Task: estimate the r2SCAN with HSE06 band edges result for a Si-on-Mg antisite in monoclinic Mg2Si2As3P [C2, no. 5] (optimal growth conditions for forming the defect).
Answer: formation energy with Fermi level at valence band top (charge +2) -0.41 eV, formation energy with Fermi level at valence band top (charge 0) 2.08 eV, formation energy with Fermi level at valence band top (charge -1) 4.21 eV and formation energy with Fermi level at valence band top (charge -2) 6.51 eV